- Ru(cyclo[CCHCHCHCH]) adsorbed on Ru(0001) precovered with 3.9 N per nm², 1.02 nm² cell: r2SCAN+rVV10//rev-vdW-DF2 (remark: the same calculation in rev-vdW-DF2 missed its lab check on clean surfaces; the layer rearranges into a higher form than its reference, and a lower one may exist; the search may have missed a lower arrangement of the layer; it binds differently on the clean surface) E_ads − E_ads(clean surface), positive if weaker 0.85 eV
- Mo(cyclo[CCHCHCHCHCH])(C6H6) adsorbed on Mo(110) precovered with 11.4 O per nm², lateral cell area: 1.75 nm²: rev-vdW-DF2 (remark: this method missed its lab check on clean surfaces; the layer rearranges into a higher form than its reference, and a lower one may exist; the layer has a lower arrangement that the search missed; it binds differently on the clean surface) E_ads − E_ads(clean surface), positive if weaker 2.07 eV